DFT results

* amorphous InGaZnO4 generated with a cooling rate of 270 K/ps, O atom (bonded to 1 In, 1 Ga and 1 Zn at 1.86 to 2.06 Å), pristine, quenched model 2: r2SCAN with semicore states (remark: such values missed their lab check; a learned potential made the glass) ¹⁷O C_Q 3.82 MHz